Calculated properties

Crystal & Method & Remark & Em of the substitutional Au–Rh vacancy pair [eV] \\
\hline
migration of Au atoms through the bulk rhodium lattice & RPBE & the same calculation in r2SCAN missed its lab check & 1.74 \\